At the rev-vdW-DF2 level, SiH2OC(CH3)(CHC(CH3)(O)) adsorbed on Si-terminated MnP-type RhSi(011) (axes b < a < c) shows a net Bader charge of the adsorbate of -1.02 e, a work-function difference between the surface with and without the adsorbate, one adsorbate per 1.58 nm² of -0.08 eV and a highest harmonic wavenumber of the adsorbate of 3063 cm-1.
At the r2SCAN+rVV10 on rescaled PBEsol geometries level, the (5 -1 1) free surface of nickel monoaluminide (NiAl) (space group Pm-3m, #221) (unreconstructed, vicinal to Al-ended (100), third lowest-energy edge termination in PBEsol at midway chemical potentials, whose least coordinated atom is Al with 4 neighbours, with 1 more Al atom per period than the crystal and its terraces would have) (remark: not checked against measurements; run without spin, though a magnetic state lies lower) shows a surface energy per unit area (chemical potentials midway between the pure elements' limits) of 2.79 J m-2.
According to r2SCAN with HSE06 band edges, Ta_i in beta-gallia (space group C2/m, #12) (at the chemical-potential limit giving the lowest formation energy, Δμ(Ta) = -2.49 eV (elemental reference)) (remark: a lower state may be missing; an unsure finite-size correction; not checked against measurements) has a charge-state +5 formation energy (EF at the VB maximum) of -9.61 eV, a charge-state +4 formation energy (EF at the VB maximum) of -6.38 eV, a charge-state +3 formation energy (EF at the VB maximum) of -4.05 eV and a defect formation energy with EF halfway between the VBM and CBM of 0.88 eV.
At the rev-vdW-DF2 level, S-doped W(100) (one substitutional dopant, site 3.1 Å below the surface) shows a perpendicular height of sulfur measured from the outermost atoms of the clean surface of -3.60 Å, an off-site relaxation distance of sulfur of 0.53 Å, a nearest-neighbor S–W distance of 2.45 Å, a QTAIM charge of S of -0.89 e and a maximum relaxation distance of any host atom of 0.08 Å.
At the rev-vdW-DF2 level, Si-terminated NbSi2(10-12) with one Nb atom 0.7 Å below the surface replaced by O (O displaced from the lattice site after relaxation) (remark: this method missed its lab check on pure metals; a host atom moved far off its site; metastable, as the impurity lies lower away from the site) shows an energy to replace one niobium atom with oxygen, using gaseous H2O minus H2 as the source and solid niobium as the sink of 1.78 eV and an energy change on moving the impurity to this site from an equivalent site 4.1 Å below the surface of -2.23 eV.
At the r2SCAN+rVV10 level, one Hf atom on free-standing monolayer 1H-WS2 with a vacancy of one W and all its six S neighbours (at the transition state for passing through) shows a normal distance to the central plane of the 2D layer of 0.00 Å, an atoms-in-molecules (AIM) charge on Hf of 1.28 e, a Hirshfeld-partitioned spin magnetization on Hf of 0.31 μ_B, a total spin magnetic moment of 2 μ_B, a minimum Hf–W distance of 3.02 Å and a deformation energy, E_def, of the 2D sheet of 0.40 eV.
At the ωB97X-D3(BJ) level, the reactant complex of the gas-phase ligand exchange AlF3 + SiH2I2 → AlF2I + SiH2FI (singlet) shows a molar entropy at 298 K and 1 bar referenced to the isolated reactants of -149.3 J/(mol K) and a net charge of the first reactant fragment from Hirshfeld population analysis of -0.31 e.
At the r2SCAN+rVV10 level, an inhibitor layer of pyrrole (bound by pyrrole + OH* → C4H4N* + H2O) on amorphous SiO2 with 4.1 OH per nm² (1.45 nm² cell, 0.7 molecules per nm²) (remark: one patch of a glass that a learned potential made; the slab has a lower form; this layer may not form) shows a van der Waals surface coverage of 0.17, a largest opening diameter of 10.9 Å and a mean thickness of the molecular layer, from the surface to each molecule's top atom of 2.2 Å.
According to transition-state theory on HSE06-D3(BJ)//r2SCAN+rVV10, ethanol adsorbed on Si(100)-(2×1), with one H on each dimer atom (1.18 nm² cell) (remark: not checked against measurements) has a log10 of the rate constant for non-dissociative desorption in s⁻¹ at 150 °C of 12.7.
According to ωB97X-D3(BJ), the gas-phase abstraction Pt(MeCp)(CH3)3 + NH2 → Pt(MeCp)(CH2)(CH3)2 + NH3 has a Δ‡S at 298 K and 1 bar (doublet PES, referenced to separated reactants) of -156.8 J/(mol K) and a zero-point energy of the doublet transition state relative to the separated reactants of -0.4 kJ/mol.
At the r2SCAN+rVV10 level, a single Cu adatom on the Cu_0.75In_0.25 surface alloy on Cu(111) (alloyed in the top layer only) (remark: the added element's arrangement is assumed) shows a d_min(adatom–Cu) at the lowest-energy adsorption site of 2.36 Å, an elevation above the unadsorbed surface's outermost atom at the energetically lowest site of 1.01 Å, a net atomic charge from Bader analysis at the most stable site of -0.03 e and an unsigned Hirshfeld spin moment of the adatom in its ground-state adsorption site of 0.00 μ_B.
At the r2SCAN+rVV10 level, Hf substitutional at the Mo site of freestanding single-layer 2H-MoSe2 (remark: not checked against measurements) shows a formation energy of the neutral defect relative to bulk hcp Hf and bulk bcc Mo of -0.60 eV.
According to ωB97M-V/SMD//B3LYP-D4 with 12 explicit outer waters, the dication [Ga(C2F3O2)(H2O)5]²⁺ in water (octahedral, singlet, ligand bound by 1 carboxyl O; ligand, in any protonation state: trifluoroacetate) has a net IAO charge on the outer-sphere waters of 0.79 e.
At the LAK on r2SCAN geometries level, an O atom (bonded to 1 In and 2 Zn; 3.54 Å from the defect) at interstitial H (charge +1; as a hydroxyl; nearest metals Zn at 2.5 Å, Zn at 2.6 Å, In at 2.8 Å, Zn at 2.8 Å and Zn at 2.9 Å) in amorphous In-Ga-Zn-O (In:Ga:Zn = 1:1:2) (remark: such values missed their lab check; a learned potential made the glass) shows a ¹⁷O quadrupole coupling constant (C_Q) of 4.51 MHz.
At the a collision-limit estimate on ωB97M(2)//PBE0-D3(BJ) level, the gas-phase reaction [ZnH(vinyl)]2 → 2 ZnH(vinyl) (remark: not checked against measurements; at the collision or kT/h limit) shows an upper-limit estimate of log10(k∞ / s⁻¹) at T = 200 °C of 13.0.
At the HSE06//r2SCAN+rVV10 level, the removal of one surface atom as GeH(g) on initially bare Si0.5Ge0.5(100), with buckled dimers (p(2×2)), after adsorbing 3.3 HCl per nm² (1.23 nm² slab cell) (remark: not checked against measurements; an upper bound; one random arrangement of the alloy) shows an energy cost of removal at the easiest site found, with any ligands abstracted from the surface of 5.72 eV.
At the BEEF-vdW on rescaled rev-vdW-DF2 geometries level, subsurface interstitial H under the Rh(100) surface (1.7 H atoms/nm², most stable site 2.15 to 4.3 Å deep) (remark: the same calculation in rev-vdW-DF2 missed its lab check on pure metals) shows a reaction energy ΔE for 1/2 H2(g) → absorbed H (ΔE < 0 exothermic) of 0.44 eV and an energy relative to the adsorbed state H* of 0.75 eV.
According to DFT (r2SCAN), wurtzite GaN with Mg on 2.08% of the cation sites and O on 2.08% of the anion sites (stress-free, one quasi-random Ga47MgN47O cell, uniform polarization reversal through the layered hexagonal structure) has a ½ΔP on switching, c-axis component of 131.9 μC cm⁻².
At the DFT (r2SCAN) level, the H_i-Mg_C complex in cubic diamond (carbon) (charge +1, Cs but nearly C3v symmetry, atom: the defect's H, with 1 C and 1 Mg as neighbours) shows a highest local vibrational mode (LVM) frequency with only this atom allowed to move of 4017 cm-1, a ν̃_E (intermediate-stiffness axis, all other atoms fixed) of 759 cm-1 and a single-atom vibrational frequency in the softest direction with all other atoms frozen of 696 cm-1.
According to r2SCAN + Landauer transport, an interlayer of chlorine (8 atoms/nm²) sandwiched between Si-terminated (111) surfaces of fluorite-structure NiSi2 (from bottom to top, no twist between close-packed directions, aligned leads) (remark: this method missed its lab check on sharp joins of pure metals; an idealized interface) has an AR of 55.0 fΩ m², an electron reflection coefficient R (mean) of 96.9 % and a Landauer conductance per unit area of 0.01763 ×10¹⁵ S/m².
At the r2SCAN with a full core hole level, an O atom (neighbours In at 2.03 Å (which has 4 O), In at 2.11 Å (6 O), In at 2.11 Å (6 O)) in amorphous In-Ga-Zn-O (In:Ga:Zn = 3:1:1) (defect-free quenched configuration #3, spectral broadening 1 eV, measured ZnO peak used as the energy calibration standard) (remark: not checked against measurements; a learned potential made the glass) shows an oxygen K-edge photoabsorption cross section at peak 1 of 3 of 0.95 Mb, an absolute height of the 2nd of 3 peaks in the oxygen K-edge absorption spectrum of 0.61 Mb and an O K-edge absorption cross section at the 3rd of 3 peaks of 0.90 Mb.
At the DFT (r2SCAN) level, amorphous In-Ga-Zn-O (In:Ga:Zn = 2:1:3) (remark: a learned potential made the glass; not checked against measurements) shows an average electron effective mass of 0.213 m₀.
At the r2SCAN on r2SCAN+rVV10 geometries level, an isolated TiO2(112) slab of 6 cation layers cleaved from bulk anatase (I41/amd) (H2O coverage of 4 per 29 Å² on each side) (remark: the same calculation in r2SCAN+rVV10 missed its lab check) shows a surface energy per unit area (mean of both faces, relative to the crystal and free H2O at 0 K) of -0.91 J m-2 and a total-energy change on adsorption per H2O added to the pristine slab (negative if stabilizing) of -0.863 eV.
At the r2SCAN+rVV10 level, magnesium-doped ZrO2 in the polar Pca2_1 phase, Mg on 3.12% of cation sites with compensating V_O on 1.56% of O sites (Zr31MgO63 SQS (one configuration), (111) film strained biaxially by -2%, collective polarization reversal with role reversal of polar and spacer layers) shows a volume per cation site (TS) of 33.54 Å3 and a theoretical Eg (at the transition state) of 4.18 eV.